Computed values

Crystal & Symmetry & System & Functional & Remark & Result \\
\hline
gaseous dicobalt hexacarbonyl tert-butylacetylene (CCTBA) & - & Co atom (bonded to 5 C and Co; one of 2 alike), isolated molecule & r²SCAN on r²SCAN+rVV10 geometries & - & Bader charge of Co (ground state) 0.55 e; Bader charge of Co (with the core hole, counting its charge) 0.39 e \\
amorphous In-Ga-Zn oxide (In:Ga:Zn = 1:1:2) & - & O atom (bonded to 2 In and 1 Ga; 3.30 Å from the defect) at interstitial H (charge -1; as a hydroxyl; nearest metals Ga at 2.5 Å, Zn at 2.8 Å, In at 2.9 Å, Ga at 3.0 Å and Zn at 3.3 Å) & DFT (r2SCAN) & not checked against measurements; a learned potential made the glass; metals trap two of the electrons, and in HSE06 such forms are almost never as stable as charge +1; includes a lasting rearrangement of the glass; without the cell's charged background, about 0.2 eV higher per unit of positive charge; with the core hole its sign may differ & initial-state O 1s binding-energy shift (relative to its element's mean in the defect-free film) -0.23 eV; initial-state O 1s binding-energy shift (relative to the same atom without the defect) -0.11 eV \\
Mo(OH)Cl4 adsorbed on Si-terminated tetragonal MoSi2(112) & - & - & rev-vdW-DF2 & - & shortest bond from adsorbate Mo to surface Si 2.48 Å; shortest bond from adsorbate Mo to surface Mo 3.30 Å; shortest bond from adsorbate Cl to surface Si 2.17 Å; shortest bond from adsorbate O to surface Si 1.72 Å; longest Mo-Cl bond length within the adsorbate 2.77 Å; Mo-O bond length within the adsorbate 2.26 Å \\
Pd & Fm$\bar{3}$m & 3-layer microtwin on (111), for the pair of bounding faces & DFT (r2SCAN) & not checked against measurements & fault energy 156 mJ/m²; fault energy before relaxation 159 mJ/m² \\
a-In–Ga–Zn–O with cation ratio In:Ga:Zn = 3:1:2 & - & 24 Zn atoms, pristine, quenched model 6 & DFT (r2SCAN) & not checked against measurements; a learned potential made the glass & standard deviation over atoms of the initial-state Zn 1s shift 0.26 eV; lowest initial-state Zn 1s binding-energy shift (relative to their mean) -0.42 eV; highest initial-state Zn 1s binding-energy shift (relative to their mean) 0.45 eV \\
vapor-phase abstraction reaction of TiBr$_{4}$ with hydrogen atoms producing TiBr$_{3}$ and HBr & - & - & ωB97M-V//ωB97X-D3(BJ) & - & Eckart tunneling factor at the highest transition state (100 °C) 2.9; Eckart tunneling factor at the highest transition state (200 °C) 1.9; Eckart tunneling factor at the highest transition state (300 °C) 1.6; Eckart tunneling factor at the highest transition state (400 °C) 1.4 \\
MoCl5 adsorbed on bare monoclinic HfO2(-111) & - & coverage 0.76 per nm², reacted: split into MoCl4 (on Hf and O) and Cl (on Hf), 1 Mo-Cl bond opened & rev-vdW-DF2//r²SCAN+rVV10 & not checked against measurements; other products may be lower & reactive adsorption energy from the gas (negative if exothermic) -4.08 eV \\
amorphous InGaZnO4 & - & O atom (bonded to 2 In, 1 Ga and 1 Zn; 3.64 Å from the defect) at interstitial H (charge -1; as H on metal; nearest metals Zn at 1.7 Å, In at 2.1 Å, Zn at 2.9 Å, Ga at 3.0 Å and In at 3.2 Å) & LAK on r²SCAN geometries & such values missed their lab check; a learned potential made the glass; usually not the lowest form at this charge; includes a lasting rearrangement of the glass; the sign means little, as η is near 1 & quadrupole coupling C_Q of ¹⁷O -2.12 MHz \\
AlMe2(OiPr) adsorbed on bare NiAl(110) & - & molecular adsorption, coverage 1.08 nm⁻² & r²SCAN+rVV10 & this method missed its lab check; counts from the monomer, though the vapour can be largely dimers & adsorption energy (negative if bound) -2.08 eV \\
water molecule taken up intact or as two OH groups by an amorphous oxide of indium, gallium and zinc in the atomic ratio 2:1:2 & - & charge 0, as a whole molecule, with O bonded to Zn at 2.07 Å & DFT (r2SCAN) & a learned potential made the glass & highest harmonic wavenumber of the defect's atoms, with the host held 3586 cm-1; Bader charge of that O -1.25 e \\
Al(CH3CH(CH2)CH3)Cl2 adsorbed on Al-terminated RuAl(100) & - & - & r²SCAN+rVV10//rev-vdW-DF2 & the same calculation in rev-vdW-DF2 missed its lab check on binding energies & harmonic free energy of adsorption at 10 Pa (200 °C) -1.02 eV; harmonic free energy of adsorption at 10 Pa (300 °C) -0.73 eV; harmonic free energy of adsorption at 10 Pa (400 °C) -0.44 eV \\
single Ti atom adsorbed on a suspended 2H-MoS$_{2}$ monolayer & - & - & dielectric-dependent range-separated hybrid r²SCAN & - & most stable charge with Fermi level in mid gap 0.00 e; highest stable charge 2 e; lowest stable charge 0.00 e \\
Al2Ti & Cmmm & interstitial Al, with the a axis shorter than b & PBEsol + transition-state theory with r²SCAN vibrations & the same calculation in r2SCAN missed its lab check on diffusion in compounds; the barrier is too low for transition-state theory & log10 of the defect's own diffusion coefficient in cm²/s at 300 °C (along a) -2.5 \\
intact In–O bond near the amorphous Al$_{2}$O$_{3}$/amorphous In$_{3}$GaZn$_{2}$O$_{8}$ interface & - & 3.3 Å into the amorphous In3GaZn2O8 from interface 2, total charge 0, reaction: among the atoms of In-O + HF, a step that breaks Zn-O and O-H and forms Zn-O, Zn-O and O-H & DFT (r2SCAN) & one path at one site in one model; a more direct path may be much lower; only H's modes are counted; not checked against measurements & zero-point correction to the forward barrier (with hydrogen) -0.080 eV; zero-point correction to the forward barrier (with deuterium) -0.057 eV; zero-point correction to the reverse barrier (with hydrogen) -0.073 eV; zero-point correction to the reverse barrier (with deuterium) -0.052 eV; zero-point correction to the reaction energy (with hydrogen) -0.007 eV; zero-point correction to the reaction energy (with deuterium) -0.005 eV \\
alpha-quartz SiO2 & P3221 & Os on Si's site, net spin 1 μB at charge +1 and 0 μB at charge 0 & hybrid DFT (HSE06) & the spin is unsure; such barriers missed their lab check, and real ones can be far lower & Marcus capture barrier (hole capture at charge 0) 0.90 eV \\
interstitial Mo in amorphous Nb$_{2}$O$_{5}$ & - & q = +6 e, averaged over the simulation cells & r²SCAN+rVV10 on r²SCAN geometries & not checked against measurements; a learned potential made the glass; a saddle is unconfirmed; a lower path may be missing & barrier to migrate 10 Å from its lowest site 4.30 eV \\